Calculated properties

r2SCAN meta-GGA predicts that D88 Ti<sub>5</sub>Si<sub>3</sub> has a magnetic moment per atom of 0.00 Bohr magnetons per atom.

r2SCAN+rVV10 predicts that chalcopyrite ZnSiP2 [I-42d] has a magnetic moment per atom of 0.00 Bohr magnetons per atom.

HSE06 hybrid DFT predicts that CsTlOF2 [Cmcm] has a magnetic moment per atom of 0.00 Bohr magnetons per atom.

r2SCAN meta-GGA gives Hf2NiIr5 [P4/mmm] a magnetic moment per atom of 0.00 Bohr magnetons per atom.

r2SCAN meta-GGA gives orthorhombic CaThF<sub>5</sub> [No. 19] a magnetic moment per atom of 0.00 Bohr magnetons per atom.

r2SCAN meta-GGA gives tetragonal LaMnGa<sub>3</sub> [No. 129] a magnetic moment per atom of 0.00 Bohr magnetons per atom.

r2SCAN+D4 predicts that orthorhombic ZrGeTe<sub>3</sub> [No. 62] has a magnetic moment per atom of 0.00 Bohr magnetons per atom.

r2SCAN meta-GGA predicts that NaGaTeO5 [P-1] has a magnetic moment per atom of 0.00 Bohr magnetons per atom.

r2SCAN+U gives monoclinic Cr<sub>3</sub>(PO<sub>4</sub>)<sub>2</sub> [No. 5] a magnetic moment per atom of 0.31 Bohr magnetons per atom.

r2SCAN+U predicts that orthorhombic FeCr<sub>2</sub>Cl<sub>6</sub> [No. 58] has a magnetic moment per atom of 0.44 Bohr magnetons per atom.

r2SCAN+rVV10 predicts that orthorhombic SiP<sub>2</sub> [No. 58] has a magnetic moment per atom of 0.00 Bohr magnetons per atom.

HSEsol gives tetragonal K<sub>2</sub>CdSiS<sub>4</sub> [No. 121] a magnetic moment per atom of 0.00 Bohr magnetons per atom.